Computed values

| Crystal | System | Theory | Remark | Result |
|---|---|---|---|---|
| EtCp adsorbed on Ir(111) | - | optB88-vdW//rev-vdW-DF2 | the same calculation in rev-vdW-DF2 missed its lab check | energy of formation from CH4(g) and H2(g) 4.76 eV |
| adsorbed (CH3)3CN on ε-TaN(10-11) (N termination) | - | r2SCAN+rVV10//rev-vdW-DF2 | the same calculation in rev-vdW-DF2 missed its lab check | formation energy relative to CH4(g), NH3(g) and H2(g) 0.74 eV |
| Ti(HF)NF2 adsorbed on the N/Ti-terminated TiN(100) surface | - | optB88-vdW//rev-vdW-DF2 | the same calculation in rev-vdW-DF2 missed its lab check; a bond is so stretched that an adsorbate may be little more than its pieces; some starts fell apart, so it may be short-lived | formation energy (reference phases: Ti(s), HF(g), NH3(g), H2(g)) -5.51 eV |
| CHCHCHC adsorbed on Mo(110) | - | r2SCAN+rVV10//rev-vdW-DF2 | the same calculation in rev-vdW-DF2 missed its lab check | energy of formation from CH4(g) and H2(g) 2.95 eV |
| CH2NH2 adsorbed on Ru(0001) | - | RPBE//rev-vdW-DF2 | the same calculation in rev-vdW-DF2 missed its lab check | formation energy relative to CH4(g), NH3(g) and H2(g) 1.11 eV |
| CH3CH(CH3)NCH adsorbed on Si-terminated CoSi2(111) | - | rev-vdW-DF2 | this method missed its lab check | formation energy relative to CH4(g), NH3(g) and H2(g) 2.83 eV |
| F interstitial in an amorphous In-Zn mixed oxide (In:Zn = 5:1 by moles of metal) | at a site where it rests at charge -1 as a fluoride ion, with F bonded to Zn at 1.94 Å, In at 2.15 Å, Fermi level at the conduction band minimum, against ½F2 | HISS | a learned potential made the glass; not checked against measurements; one site in one model | defect formation energy, q = -1 -3.54 eV |
| F_i defect in amorphous In-Ga-Zn oxide, cation ratio In:Ga:Zn = 4:2:3 | at a site where it rests at charge -1 as a fluoride ion, with F bonded to In at 2.23 Å, In at 2.25 Å, Zn at 2.49 Å, Fermi level at the conduction band minimum, against ½F2 | r2SCAN meta-GGA | a learned potential made the glass; not checked against measurements; one site in one model | defect formation energy, q = -1 -2.50 eV |